Compound & Symmetry & Case & Method & Remark & Result \\
\hline
cubic Pt & Fm-3m & slip by 1/6[11-2] on the (111) plane, 3% tensile strain normal to the plane, including the work done against the constant normal stress & r2SCAN meta-GGA & not checked against measurements & greatest restoring stress (relaxed only along the normal) 2.41 GPa; fault energy after the whole slip (relaxed only along the normal) 247 mJ/m² \\
hexagonal Ti & P6$_{3}$/mmc & slip by 1/3[1-100] on the (0001) plane, 3% tensile strain normal to the plane, including the work done against the constant normal stress & r2SCAN meta-GGA & not checked against measurements; this method probably overstates the magnetism; the true top may lie between two points & greatest restoring stress (relaxed only along the normal) 7.63 GPa \\